{"formula": "ordered AlSe0.5S0.5", "sg": "P2/m", "xc": "r2SCAN+D4", "ΔE_f [eV/atom]": -0.90}
{"formula": "(10-10) wurtzite AlN surface", "sg": "P63mc", "xc": "r2SCAN+rVV10", "specific surface energy [J/m2]": 2.62}
{"formula": "gallium-doped silicon grown at 900 °C with a dopant concentration of 10^19.45 cm⁻³", "xc": "VASP (PBEsol with hybrid band edges)", "remark": "in holes, at the solubility limit", "log10 of the doping limit per cubic centimeter": 19.47}
{"formula": "CaAu12Pb3Bi2", "sg": "Imm2", "xc": "r²SCAN", "ΔE_f [eV/atom]": -0.17}
{"formula": "SrLaNi2N2", "sg": "P-4m2", "xc": "r²SCAN", "largest local moment [Bohr magnetons]": 0.45, "volume magnetization μ_0M [T]": 0.12, "abs((N_↑ − N_↓)/(N_↑ + N_↓)) at E_F [%]": 81, "energy gain of the FM state over the most stable alternative spin configuration [meV per magnetic atom]": 3}
{"formula": "kyawthuite (BiSbO4)", "xc": "r2SCAN+D4", "density [g/cm3]": 8.43, "formation energy with respect to competing phases [meV/atom]": -78}
{"formula": "Si with 5×10¹⁶ cm⁻³ Bi at −0.08% strain", "xc": "VASP (PBEsol)", "E_b [meV]": 47.6, "root mean square (RMS) radius [nm]": 2.42, "freeze-out temperature T_f [K]": 130}
{"formula": "Na3IrF6", "sg": "P21/c", "xc": "r²SCAN", "magnetization M [μ_B/atom]": 0.00}